Computed values

Sc3AlO6 in Cmc21
functional: DFT (r2SCAN)
electron density-of-states effective mass: 8.6 m0
electron effective density of states (Nc) at 300 K: 6.3e+20 cm⁻³
energy difference between the first and second conduction bands: 0.00 eV
m_h: 2.4 m0
m_dh*: 6.2 m0
N_v at 300 K: 3.9e+20 cm⁻³

Y7ScO12 in C2/c
functional: DFT (r2SCAN)
electron density-of-states effective mass: 0.64 m0
electron effective density of states (Nc) at 300 K: 1.3e+19 cm⁻³
energy difference between the first and second conduction bands: 0.49 eV
m_h: 5.0 m0
m_dh*: 12 m0
N_v at 300 K: 1.1e+21 cm⁻³

MnPbCl6 in #166
functional: r²SCAN+U+rVV10
electron density-of-states effective mass: 3.8 m0
electron effective density of states (Nc) at 300 K: 1.9e+20 cm⁻³
energy offset of the next same-spin conduction band: 0.00 eV
m_h: 1.9 m0
m_dh*: 2.0 m0
N_v at 300 K: 7e+19 cm⁻³

Tl2RbCsCl4 in #10
functional: r²SCAN+rVV10
electron density-of-states effective mass: 0.51 m0
electron effective density of states (Nc) at 300 K: 9e+18 cm⁻³
energy difference between the first and second conduction bands: 0.59 eV
m_h: 2.0 m0
m_dh*: 2.6 m0
N_v at 300 K: 1e+20 cm⁻³

C12H19BiN2O4S in #7
functional: r²SCAN+rVV10
electron density-of-states effective mass: 4.6 m0
electron effective density of states (Nc) at 300 K: 2.5e+20 cm⁻³
energy difference between the first and second conduction bands: 0.00 eV
m_h: 8.6 m0
m_dh*: 6.5 m0
N_v at 300 K: 4.1e+20 cm⁻³

PuCs3Cl7 in #8
functional: r²SCAN+rVV10
electron density-of-states effective mass: 14 m0
electron effective density of states (Nc) at 300 K: 1.3e+21 cm⁻³
energy offset of the next same-spin conduction band: 0.35 eV
energy distance to the bottom of the conduction band of opposite spin: 1.02 eV
m_h: 12 m0
m_dh*: 9.7 m0

PuInMnCl6 in #163
functional: r²SCAN+U+rVV10
electron density-of-states effective mass: 24 m0
electron effective density of states (Nc) at 300 K: 2.9e+21 cm⁻³
energy offset of the next same-spin conduction band: 0.00 eV
m_dh*: 24 m0
N_v at 300 K: 2.9e+21 cm⁻³
spacing between the uppermost valence band and the next one of like spin: 0.00 eV

SnAgYS3 in #62
functional: DFT (r2SCAN)
electron density-of-states effective mass: 1.2 m0
electron effective density of states (Nc) at 300 K: 3.4e+19 cm⁻³
energy difference between the first and second conduction bands: 0.00 eV
m_h: 0.46 m0
m_dh*: 0.57 m0
N_v at 300 K: 1.1e+19 cm⁻³

K2LaTa5O15 in P4/mbm
functional: DFT (r2SCAN)
electron density-of-states effective mass: 2.6 m0
electron effective density of states (Nc) at 300 K: 1.1e+20 cm⁻³
energy difference between the first and second conduction bands: 0.00 eV
m_h: 3.5 m0
m_dh*: 6.0 m0
N_v at 300 K: 3.7e+20 cm⁻³

NH4I3 in #62
functional: r²SCAN+rVV10
electron density-of-states effective mass: 4.2 m0
electron effective density of states (Nc) at 300 K: 2.1e+20 cm⁻³
energy difference between the first and second conduction bands: 0.00 eV
m_h: 3.5 m0
m_dh*: 8.5 m0
N_v at 300 K: 6.2e+20 cm⁻³

NiBa2N2 in #139
functional: DFT (r2SCAN)
electron density-of-states effective mass: 0.98 m0
electron effective density of states (Nc) at 300 K: 2.4e+19 cm⁻³
energy offset of the next same-spin conduction band: 0.26 eV
m_h: 17 m0
m_dh*: 20 m0
N_v at 300 K: 2.2e+21 cm⁻³

Sr2VN3 in Cmce
functional: DFT (r2SCAN)
electron density-of-states effective mass: 1.1 m0
electron effective density of states (Nc) at 300 K: 3e+19 cm⁻³
energy difference between the first and second conduction bands: 0.13 eV
m_h: 1.0 m0
m_dh*: 2.4 m0
N_v at 300 K: 9.4e+19 cm⁻³

Sn3RaBr8 in #166
functional: r²SCAN+rVV10
electron density-of-states effective mass: 0.93 m0
electron effective density of states (Nc) at 300 K: 2.2e+19 cm⁻³
energy difference between the first and second conduction bands: 0.57 eV
m_h: 1.6 m0
m_dh*: 3.9 m0
N_v at 300 K: 1.9e+20 cm⁻³

K3NaSe2O6 in #164
functional: DFT (r2SCAN)
electron density-of-states effective mass: 1.9 m0
electron effective density of states (Nc) at 300 K: 6.6e+19 cm⁻³
energy difference between the first and second conduction bands: 0.73 eV
m_h: 11 m0
m_dh*: 10 m0
N_v at 300 K: 8e+20 cm⁻³

IrCaRbH6 in #216
functional: DFT (r2SCAN)
electron density-of-states effective mass: 1.4 m0
electron effective density of states (Nc) at 300 K: 4.4e+19 cm⁻³
energy difference between the first and second conduction bands: 1.46 eV
VB1–VB2 splitting: 0.00 eV

Sr4Nb3O14P in #1
functional: DFT (r2SCAN)
electron density-of-states effective mass: 5.2 m0
electron effective density of states (Nc) at 300 K: 2.9e+20 cm⁻³
energy difference between the first and second conduction bands: 0.33 eV
m_h: 2.6 m0
m_dh*: 6.5 m0
N_v at 300 K: 4.1e+20 cm⁻³

Rb3Ca2UTe6 in C2/m
functional: r²SCAN+rVV10
electron density-of-states effective mass: 6.9 m0
electron effective density of states (Nc) at 300 K: 4.5e+20 cm⁻³
energy offset of the next same-spin conduction band: 0.00 eV
m_h: 4.2 m0
m_dh*: 7.2 m0
N_v at 300 K: 4.8e+20 cm⁻³

NiPbNa2F6 in #12
functional: r²SCAN+U
electron density-of-states effective mass: 3.3 m0
electron effective density of states (Nc) at 300 K: 1.5e+20 cm⁻³
energy offset of the next same-spin conduction band: 0.19 eV
m_h: 3.3 m0
m_dh*: 5.3 m0
N_v at 300 K: 3.1e+20 cm⁻³

CsHgCdF6 in C2/m
functional: DFT (r2SCAN)
electron density-of-states effective mass: 13 m0
electron effective density of states (Nc) at 300 K: 1.2e+21 cm⁻³
energy offset of the next same-spin conduction band: 0.00 eV
m_h: 6.2 m0
m_dh*: 6.1 m0
N_v at 300 K: 3.7e+20 cm⁻³

MnPd2O6 in P-31m
functional: r²SCAN+rVV10
electron density-of-states effective mass: 0.80 m0
electron effective density of states (Nc) at 300 K: 1.8e+19 cm⁻³
energy offset of the next same-spin conduction band: 0.34 eV
energy distance to the bottom of the conduction band of opposite spin: 0.21 eV
m_h: 3.1 m0
m_dh*: 6.1 m0

Ga(OH)3 in R-3
functional: DFT (r2SCAN)
electron density-of-states effective mass: 0.38 m0
electron effective density of states (Nc) at 300 K: 5.9e+18 cm⁻³
energy difference between the first and second conduction bands: 3.84 eV
m_h: 8.3 m0
m_dh*: 18 m0
N_v at 300 K: 2e+21 cm⁻³

TcCs2F7 in #15
functional: DFT (r2SCAN)
electron density-of-states effective mass: 28 m0
electron effective density of states (Nc) at 300 K: 3.7e+21 cm⁻³
energy offset of the next same-spin conduction band: 0.05 eV
m_dh*: 27 m0
N_v at 300 K: 3.4e+21 cm⁻³
spacing between the uppermost valence band and the next one of like spin: 0.07 eV

Al2S3 in #12
functional: DFT (r2SCAN)
electron density-of-states effective mass: 2.0 m0
electron effective density of states (Nc) at 300 K: 7.3e+19 cm⁻³
energy difference between the first and second conduction bands: 1.51 eV
m_h: 0.85 m0
m_dh*: 3.0 m0
N_v at 300 K: 1.3e+20 cm⁻³

C6H12ClCuNO5 in Cc
functional: r²SCAN+rVV10
electron density-of-states effective mass: 16 m0
electron effective density of states (Nc) at 300 K: 1.7e+21 cm⁻³
energy offset of the next same-spin conduction band: 0.00 eV
energy distance to the bottom of the conduction band of opposite spin: 3.05 eV
m_h: 22 m0
m_dh*: 9.2 m0

Rb2PaNpO6 in P4/mmm
functional: DFT (r2SCAN)
electron density-of-states effective mass: 12 m0
electron effective density of states (Nc) at 300 K: 1e+21 cm⁻³
energy offset of the next same-spin conduction band: 0.00 eV
m_dh*: 31 m0
N_v at 300 K: 4.3e+21 cm⁻³
spacing between the uppermost valence band and the next one of like spin: 0.64 eV

CdCuNaS2 in #156
functional: DFT (r2SCAN)
electron density-of-states effective mass: 0.19 m0
electron effective density of states (Nc) at 300 K: 2.1e+18 cm⁻³
energy difference between the first and second conduction bands: 1.56 eV
m_h: 0.65 m0
m_dh*: 2.4 m0
N_v at 300 K: 9.6e+19 cm⁻³

InAgS2 in #160
functional: DFT (r2SCAN)
electron density-of-states effective mass: 0.13 m0
electron effective density of states (Nc) at 300 K: 1.2e+18 cm⁻³
energy difference between the first and second conduction bands: 3.01 eV
m_h: 0.82 m0
m_dh*: 4.2 m0
N_v at 300 K: 2.2e+20 cm⁻³

SrCaNiWO6 in Pc
functional: r²SCAN+U
electron density-of-states effective mass: 7.7 m0
electron effective density of states (Nc) at 300 K: 5.3e+20 cm⁻³
energy offset of the next same-spin conduction band: 0.00 eV
m_h: 5.7 m0
m_dh*: 8.1 m0
N_v at 300 K: 5.8e+20 cm⁻³

V9O25P in #82
functional: DFT (r2SCAN)
electron density-of-states effective mass: 7.0 m0
electron effective density of states (Nc) at 300 K: 4.6e+20 cm⁻³
energy difference between the first and second conduction bands: 0.00 eV
m_h: 4.7 m0
m_dh*: 5.5 m0
N_v at 300 K: 3.3e+20 cm⁻³

TlKCO3 in #15
functional: DFT (r2SCAN)
electron density-of-states effective mass: 1.6 m0
electron effective density of states (Nc) at 300 K: 4.9e+19 cm⁻³
energy difference between the first and second conduction bands: 0.52 eV
m_h: 6.9 m0
m_dh*: 13 m0
N_v at 300 K: 1.2e+21 cm⁻³

CuTbB5O10 in #72
functional: DFT (r2SCAN)
electron density-of-states effective mass: 17 m0
electron effective density of states (Nc) at 300 K: 1.8e+21 cm⁻³
energy offset of the next same-spin conduction band: 0.00 eV
energy distance to the bottom of the conduction band of opposite spin: 3.19 eV
m_h: 8.0 m0
m_dh*: 4.3 m0

C6H6O5S in P21/c
functional: r²SCAN+rVV10
electron density-of-states effective mass: 7.3 m0
electron effective density of states (Nc) at 300 K: 4.9e+20 cm⁻³
energy difference between the first and second conduction bands: 0.00 eV
m_h: 5.8 m0
m_dh*: 5.3 m0
N_v at 300 K: 3e+20 cm⁻³